Calculated properties

## BaCr5S8 in C2/m
r²SCAN results
resistivity times mean free path along worst axis: 266 ×10⁻¹⁶ Ω m²